Computed values

When RbLaMgSe3 [Cmcm] is calculated with r2SCAN+rVV10, the m_e* is 0.78 m_e.